Simulation summary

W solute at the Σ13 (510)/[001] symmetrical tilt grain boundary of bcc Mo, on the most open Mo site of the GB, 1 solute/0.76 nm² by r2SCAN (remark: this method missed its lab check) -> segregation energy relative to a substitutional site in bulk Mo (negative = favorable segregation) 0.09 eV
P at the Mo(110)/TiN(001) coincidence interface, interfacial solute density of one atom per 0.84 nm², 12:10 surface cells in coincidence at 26.2°, TiN side strained by -1.9% and -4.1% by r2SCAN (remark: not checked against measurements; an idealized interface, with no sites tried inside the TiN) -> E_seg at the most favorable segregation site, relative to a substitutional site in bulk Mo (negative if bound) -2.97 eV
P at the coincidence interface of Mo(110) with Si-terminated 3C-SiC(111), one solute atom per 0.84 nm², matched at 6:5 surface cells, rotated by 19.5°, SiC strained by 2.3% and 0.2% by r2SCAN (remark: not checked against measurements; an idealized interface, with no sites tried inside the SiC) -> E_seg at the most favorable segregation site, relative to a substitutional site in bulk Mo (negative if bound) -1.27 eV